When trigonal Cr3Ni2Li3S8 [P-3m1, No. 164] is calculated with r²SCAN+rVV10, the magnetic moment is 0.56 Bohr magnetons per atom.